{"compound": "hexagonal Mn₃Pd (0001)", "space_group": "P6₃/mmc, No. 194", "method": "r2SCAN", "γ_surf [J/m²]": 1.53}
{"compound": "monoclinic LiSiBO₄", "space_group": "Pc, No. 7", "method": "evGW0", "calculated energy band gap [eV]": 10.55}
{"compound": "Tl2WO6", "space_group": "P321", "method": "r²SCAN+rVV10", "modulus of rigidity (G) [GPa]": 29, "Young's modulus [GPa]": 80}
{"compound": "monoclinic B₂As", "space_group": "C2/m, No. 12", "method": "diffusion Monte Carlo on cohesion (with LDA's fixed nodes)", "diffusion Monte Carlo cohesive energy [eV atom⁻¹]": 5.15}
{"compound": "tetragonal Cu₃In₃Ga₂P₂S₆", "space_group": "P-42c, No. 112", "method": "r²SCAN+rVV10", "heat of formation [eV atom⁻¹]": -0.59}
{"compound": "tetragonal Sc₂₉Ta₈Ag₃₈Al₅", "space_group": "I-42m, No. 121", "method": "r2SCAN", "crystallographic density Dx [g/cm³]": 7.63, "decomposition energy ΔEd (compound minus competing phases) [meV/atom]": 55, "cohesive energy [eV atom⁻¹]": 4.08, "DOS(EF) [per eV per atom]": 0.63}
{"compound": "orthorhombic VCu", "space_group": "Pbcm, No. 57", "method": "r2SCAN", "total magnetic moment per atom [μB per atom]": 0.00}
{"compound": "cubic K₂Sn₂Se₃ (110)", "space_group": "P2₁3, No. 198", "method": "r²SCAN+rVV10", "γ_surf [J/m²]": 0.31}